First-principles data

compound, space group, functional, remark, result
tetragonal Sr2Pd4Sb3As, P-4m2, r²SCAN, -, N(EF) with SOC 0.43 per eV per atom
cubic TbH2, Fm-3m, r²SCAN, "metallic, and in good metals electrons carry most of the heat", B/G 1.53; longitudinal wave velocity 4.66 km s⁻¹; transverse elastic wave velocity vt 2.76 km s⁻¹; average sound velocity 3.05 km s⁻¹; θ_Debye 398 K; κ_min 1.1 W/(m K)
triclinic C12H16Cl4N2O6Pt, P-1, r²SCAN+rVV10, -, conduction-band density-of-states effective mass 2.7 m₀; effective density of states at the conduction band edge at 300 K 1.1e+20 per cm³; gap to the next-higher conduction band 0.33 eV; valence-band density-of-states effective mass 23 m₀; valence band effective density of states Nv at 300 K 2.7e+21 per cm³; energy spacing of the two uppermost valence bands 0.04 eV
tetragonal RhPt4Cu3, I4/mmm, r²SCAN, -, imaginary part of the dielectric constant due to interband transitions at 3 eV 12; imaginary part of the dielectric constant due to interband transitions at 5 eV 4.6
tetragonal BaHg2O2Cl2, P4/mbm, r²SCAN, -, rigidity modulus 13.7 GPa; Young's modulus of elasticity 37.5 GPa; negative ratio of transverse to axial strain 0.37; volumetric mass density 6.92 g cm⁻³; modulus of hydrostatic compression 48.6 GPa; elastic anisotropy index Aᵁ 4.1
rhombohedral SrAgTeI, R-3m, r²SCAN with spin–orbit coupling, -, SOC-induced valence-band spin splitting 0.00 meV; valence-band spin-splitting coefficient α 0.00 eV Å; energy separation of the spin-split conduction bands 0.00 meV; CB spin-splitting coefficient α 0.00 eV Å
trigonal KNaPuCl6, P-31c, r²SCAN+rVV10, -, enthalpy of formation -2.2 eV per atom
monoclinic CoSc6Se5, C2/m, r²SCAN, -, principal component of the electric field gradient at the cobalt site 8.20 ×10²¹ V/m²; EFG asymmetry (Co) 0.34; size of the Co NMR quadrupolar coupling CQ 83.3 MHz; highest zero-field quadrupole resonance frequency of the Co nuclei 17.6 MHz
trigonal Na2CdSe2, P3m1, r²SCAN+rVV10, -, principal component of the electric field gradient at the cadmium site -4.84 ×10²¹ V/m²; EFG asymmetry (Cd) 0.00
tetragonal BaIrAgIn2, P4/mmm, r²SCAN, -, N(EF) with SOC 0.32 per eV per atom
orthorhombic Ba3PtAg, Cmmm, r²SCAN, -, shortest Ba–Pt distance 3.10 Å; shortest Ba–Ag distance 3.39 Å
cubic Ba12Au6Sb, Im-3, r²SCAN, -, enthalpy of formation -0.7 eV per atom